Simulation summary

Crystal & Symmetry & Functional & Effective mass of electrons [m_0] \\
\hline
NaMnGeF5 & C2/c, #15 & r2SCAN+U & 2.10 \\